Computed values

## W3MoS8 (P-6m2), -1.2% biaxial strain in the (0001) plane
PET-OMat-S+D3(BJ) (machine-learned potential) results
strain energy per atom: 4.394 meV/atom
average in-plane stress (σxx + σyy)/2 (tensile > 0): -3.417 GPa

## hexagonal WMoTe4 (No. 187), (0001) biaxial strain, ε = +1%
optB88-vdW results
strain energy per atom: 2.619 meV/atom
average in-plane stress (σxx + σyy)/2 (tensile > 0): 1.363 GPa

## Sr2H2ClBr (P4mm), +2.25% shear strain between [110] and [001]
rev-vdW-DF2 results
strain energy per atom: 0.837 meV/atom
τ: 0.582 GPa

## tetragonal BaCaTi2O6 (No. 99), +2% biaxial strain parallel to (001), zero out-of-plane strain
DFT-PBE results
strain energy per atom: 9.911 meV/atom
average in-plane stress (σxx + σyy)/2 (tensile > 0): 5.918 GPa

## RuCo3Si8 (Cmmm), -2.25% biaxial strain in the (001) plane, other dimensions held
DFT-PBEsol results
remark: doubtful
strain energy per atom: 18.98 meV/atom

## InGa2AlO6 (Cm), -1.6% biaxial strain in the (001) plane
SevenNet-l3i5 (machine-learned potential) results
strain energy per atom: 4.088 meV/atom
average in-plane stress (σxx + σyy)/2 (tensile > 0): -3.381 GPa

## Hf2TiSnS8, sheet, +1.5% uniaxial strain in its plane, at right angles to a shortest lattice vector
PET-OMat-S+D3(BJ) (machine-learned potential) results
strain energy per atom: 1.784 meV/atom
in-plane uniaxial stress (+ tensile, − compressive): 1.010 N/m

## rhombohedral GaAlAs2 (No. 160), -2.4% biaxial strain parallel to (0001), zero out-of-plane strain
MACE-MPA-0 (machine-learned potential) results
strain energy per atom: 16.54 meV/atom
average in-plane stress (σxx + σyy)/2 (tensile > 0): -4.947 GPa

## trigonal Sc2O3 (No. 164), uniaxial [11-20] strain of +2.4%
rigid-ion Morse (force field) results
remark: doubtful: it relaxed to a cell whose proportions differ from the given one's by over 8%
strain energy per atom: -14.87 meV/atom
axial stress under uniaxial loading (tensile positive): -8.714 GPa

## monoclinic HfTi3O8 (No. 12), (100) biaxial strain, ε = +3%
DFT-PBEsol results
remark: doubtful
strain energy per atom: 19.50 meV/atom

## monoclinic AuCuIn2O4 (No. 12), uniaxial [100] strain of -2.4%
MACE-MPA-0+D3(BJ) (machine-learned potential) results
strain energy per atom: 4.078 meV/atom
axial stress under uniaxial loading (tensile positive): -3.490 GPa

## Al8AsP3Sb4 (R3m), +3% uniaxial strain along [11-20], other dimensions held
SevenNet-0 (machine-learned potential) results
strain energy per atom: 6.032 meV/atom
axial stress under uniaxial loading (tensile positive): 2.490 GPa